Computed values

With r²SCAN+rVV10//rev-vdW-DF2, we obtain for the reaction Ir(CH2CHCHCH2)(Cp)* → Ir(CH2CHCHCH2)* + (Cp)* on Ir(111) precovered with 5.6 CO per nm² (A = 1.61 nm²) (remark: the same calculation in rev-vdW-DF2 missed its lab check on clean surfaces' barriers; the saddle is mainly another motion than the bond's breaking; the clean surface's value is doubtful) a ΔE_a,app (covered − clean), with gas-phase reference states of 0.18 eV.
Calculations on the reaction Si3H8* → SiH3SiH2SiH2* + H* on Co/Si-terminated CoSi(100) precovered with 3.4 CH2CHCH2 per nm² (1.17 nm² cell) with rev-vdW-DF2 (remark: this method missed its lab check on clean surfaces' barriers; the layer rearranges into a higher form than its reference, and a lower one may exist; the clean surface's value is doubtful) yield a ΔE_a,app (covered − clean), with gas-phase reference states of 1.66 eV.
With rev-vdW-DF2, we obtain for the conversion of adsorbed 1,3-cyclohexadiene into cyclo[CH₂CHCHCHCHCH]* and H* on Rh(111) precovered with 9.9 F/nm² (1.01 nm² cell, chd: 1,3-cyclohexadiene) (remark: this method missed its lab check on clean surfaces' barriers; the clean surface's value is doubtful) a ΔE_a,app (covered − clean), with gas-phase reference states of -0.42 eV.
Calculations on the reaction Ni(iPr-dad)2* → Ni(CH3CH(CH3)NCHCHNC(CH3)CH3)(iPr-dad)* + H* on Al/Ni-terminated NiAl(110) precovered with 21.9 Ni per nm² (1.64 nm² cell, iPr-dad: 1,4-diisopropyl-1,4-diazabutadiene) with rev-vdW-DF2 (remark: this method missed its lab check on clean surfaces' barriers; it binds differently on the clean surface) yield a ΔE_a,app (covered − clean), with gas-phase reference states of -1.60 eV.
Calculations on the decomposition of surface-bound Ir(CH₂CHCH₂) to surface-bound Ir(CH₂CHCH) and H on Si-terminated IrSi(011) (b < a < c) bearing an Si precoverage of 15.3 per nm² (A = 1.57 nm²) with rev-vdW-DF2 (remark: this method missed its lab check on clean surfaces' barriers; the surface itself rearranges; the layer is metastable; it binds differently on the clean surface) yield a ΔE_a,app (covered − clean), with gas-phase reference states of -1.04 eV.
With RPBE//rev-vdW-DF2, we obtain for the reaction Ru(dmpd)2* → Ru(dmpd)* + dmpd* on Ru(10-15) precovered with 5.9 NH per nm² (1.69 nm² cell, dmpd: 2,4-dimethylpentadienyl) (remark: the layer rearranges into a higher form than its reference, and a lower one may exist; the search may have missed a lower arrangement of the layer; DFT didn't follow the whole path; the clean surface's value is doubtful; the top lies below the separated reactants or products) a ΔE_a,app (covered − clean), with gas-phase reference states of 2.84 eV.
With RPBE//rev-vdW-DF2, we obtain for the reaction MoO2(acac)2* → MoO2(CH3C(O)CHC(CH2)O)(acac)* + H* on Mo(321) precovered with 9.0 NH per nm² (1.67 nm² cell, acac: acetylacetonate) (remark: the layer rearranges into a higher form than its reference, and a lower one may exist; the search may have missed a lower arrangement of the layer; the clean surface was searched harder than the layer; it binds differently on the clean surface) a ΔE_a,app (covered − clean), with gas-phase reference states of 2.91 eV.
With r²SCAN+rVV10//rev-vdW-DF2, we obtain for the reaction Cu(hfac)(vtms)* → Cu(CF3C(O)CC(CF3)O)(vtms)* + H* on Al-terminated θ-CuAl2(001) precovered with 13.7 H per nm² (1.83 nm² cell, hfac: hexafluoroacetylacetonate, vtms: vinyltrimethylsilane, SiC5H12) (remark: the same calculation in rev-vdW-DF2 missed its lab check on clean surfaces' barriers; the barrier may be far too high, as the path may not begin at the reactant's lowest pose; the surface itself rearranges; the layer rearranges into a higher form than its reference, and a lower one may exist; may include a further rebuilding of the surface; the clean surface was searched harder than the layer; it binds differently on the clean surface) a ΔE_a,app (covered − clean), with gas-phase reference states of 2.50 eV.